Hf1 In1 Pt6 (Fm-3m, cubic)
functional: derived from VASP (r²SCAN) and from the RPA on formation and cohesion (on r²SCAN's orbitals)
random-phase approximation energy of formation relative to the DFT value: 0.01 eV atom⁻¹